Calculated properties

[TASK] monoclinic B₇N₄P₃ [Cm], ultrathin sheet, 1-layer: calculated Eg^dir = 1.508 eV
[HISS+SOC] tetragonal Sr₂SbBr [I4₁/amd]: calculated Eg^dir = 1.838 eV
[r²SCAN] orthorhombic zinc metatitanate (ZnTiO₃) [Cmc2₁], (0 1 0) slab, 13.7 Å thick film: calculated Eg^dir = 2.716 eV [experimental value: bulk ZnTiO3 (R-3): band gap 3.06 eV]
[HSE] rhombohedral lead sesquioxide (Pb₂O₃) [R-3], (11-20) slab, 11.5 Å thick film: calculated Eg^dir = 2.075 eV
[HSEsol] RhAsTe [P213], (001) surface, 15.4 Å film: calculated Eg^dir = 0.728 eV
[HSE06@PBE] (11-20)-oriented trigonal ordered CdS₀.₅Se₀.₅ surface [P3m1], 6.3 Å thick film: calculated Eg^dir = 2.686 eV
[HSE] (0 0 1)-oriented monoclinic BaH₄O₂Br₂ surface [C2/c], 11.4 Å thick film: calculated Eg^dir = 5.579 eV
[optB86b-vdW] CuBi3O6 [P2/m], (110) surface, 12.6 Å film: calculated Eg^dir = 0.366 eV